r2SCAN gives CaYIn6 (P4/mmm, #123) a hyperbolic spectral bandwidth Δ(ħω) of 0.00 eV and an average interband dielectric loss factor ε″ over the 800–2500 nm band of 51.

r2SCAN predicts that LaPd2GeSi (I4mm, #107) has a hyperbolic spectral bandwidth Δ(ħω) of 0.00 eV and an average interband dielectric loss factor ε″ over the 800–2500 nm band of 25.

r2SCAN predicts that ScCoCu (Imma, #74) has a hyperbolic spectral bandwidth Δ(ħω) of 0.00 eV and an average interband dielectric loss factor ε″ over the 800–2500 nm band of 41.

r2SCAN predicts that Li2MgPd2In2 (R-3m, #166) has a hyperbolic spectral bandwidth Δ(ħω) of 0.00 eV and an average interband dielectric loss factor ε″ over the 800–2500 nm band of 25.